Calculated properties

crystal, space group, case, method, result
TiPt6Ga, P4/mmm, "neutral Ga-on-Pt antisite (next to 2 Ga, 8 Pt and 2 Ti), 32-atom cell", r²SCAN+SOC, density of states within about 0.4 eV of the Fermi energy 0.341 states/eV per atom
AlB2-type B2Y, -, "Na replacing Y, 1 out of 8", r²SCAN+D3(BJ)-ATM+SOC, density of states within about 0.4 eV of the Fermi energy 0.248 states/eV per atom
Cu2In2Sb, C2/m, "Li replacing Cu, 1 out of 12", HSE06, density of states within about 0.4 eV of the Fermi energy 0.291 states/eV per atom
C3N4Ti2W5, P3m1, -, vdW-DF-cx, density of states within about 0.4 eV of the Fermi energy 0.371 states/eV per atom
Ca2Pt7ZnP3, I-4m2, -, MS1, density of states within about 0.4 eV of the Fermi energy 0.311 states/eV per atom
SnYZn, P63/mmc, "Ca replacing Y (next to 6 Zn), 1 out of 12", PBEsol, density of states within about 0.4 eV of the Fermi energy 0.186 states/eV per atom
InSb, Cmcm, -, AM05, density of states within about 0.4 eV of the Fermi energy 0.416 states/eV per atom
PdAu3, P63/mmc, "Co substituting for Pd, 1 in 6", AM05, density of states within about 0.4 eV of the Fermi energy 0.547 states/eV per atom; spin polarization near the Fermi level -34.18 %; cell spin magnetic moment 2.048 Bohr magnetons; maximum local spin moment 1.931 Bohr magnetons